Simulation summary

PBEsol+SOC gives RuFeCaBa3O9 in No. 156 a calculated band gap of 0.0 eV.